Computed values

| Formula | System | Method | Remark | Result |
|---|---|---|---|---|
| clean W(110) surface | reaction Hf(NO3)4 → HfN4O12* (with its ring open) at a full inhibitor layer of aniline (bound by aniline → C6H6N* + ½ H2; 2.7 per nm²), less one molecule per cell,, 1.48 nm² supercell | optB88-vdW//r²SCAN+rVV10 | not checked against measurements; other bonds change too | reaction energy (from the separated reactants to the adsorbed products) -9.44 eV |
| a-HfO2 with a surface OH coverage of 6.7 per nm² | reaction C2H3O2* + H2O → AcOH + OH* at a full inhibitor layer of acetic acid (bound by AcOH + OH* → C2H3O2* + H2O; 6.7 per nm²), 1.19 nm² supercell | rev-vdW-DF2//r²SCAN+rVV10 | r2SCAN+rVV10 missed its lab check on layers' densities and losses; one patch of a glass that a learned potential made | reaction energy (from the separated reactants to the adsorbed products) 0.24 eV; reaction energy (from the separated reactants to the separated products) 0.87 eV; desorption energy of the gaseous product 0.63 eV |
| clean TiN(100) surface | reaction C4H10O3P* + H2 → BuPO3H2 + H* at a full inhibitor layer of butylphosphonic acid (bound by BuPO3H2 → PC4H10O3* + ½ H2; 5.6 per nm²), 1.78 nm² supercell | optB88-vdW//r²SCAN+rVV10 | r2SCAN+rVV10 missed its lab check on layers' densities and losses | reaction energy (from the separated reactants to the adsorbed products) 2.33 eV; reaction energy (from the separated reactants to the separated products) 4.04 eV; desorption energy of the gaseous product 1.70 eV |
| a-SiO2 with a surface OH coverage of 4.1 per nm² | reaction C6H6O3P* + H* → PhPO3H2 at a full inhibitor layer of phenylphosphonic acid (bound by PhPO3H2 + OH* → PC6H6O3* + H2O; 3.4 per nm²), 1.45 nm² supercell | optB88-vdW//r²SCAN+rVV10 | r2SCAN+rVV10 missed its lab check on layers' densities and losses; one patch of a glass that a learned potential made; the slab has a lower form | reaction energy (to the adsorbed products) 2.00 eV; reaction energy (to the separated products) 3.65 eV; desorption energy of the gaseous product 1.64 eV |